formula & space group & functional & result & expt. \\
\hline
4H-SiC, doped with 10^17.8 cm⁻³ Al, grown at 1400 °C with anion share 1 & - & VASP (PBEsol with hybrid band edges) & decimal logarithm of the hole number density per cubic centimetre 15.75; log10 of the compensating charge density in cm⁻³ 12.64; log₁₀ of the solute saturation concentration in cm⁻³ 19.02; thermodynamic supersaturation -0.758 eV & - \\
Au1 Pt5 Sn2 & I4mm, no. 107 & r²SCAN & ΔE$_f$ -0.29 eV atom⁻¹ & - \\
ditantalum pentoxide (Ta$_2$O$_5$) & I4$_1$/amd, no. 141 & HSE06 & calculated VBM–CBM gap 3.79 eV & Ta2O5 (phase not stated): band gap 4.0 eV \\
H8 Sn3 Ti5 & P4/mmm, no. 123 & r²SCAN & calculated VBM–CBM gap 0.00 eV & - \\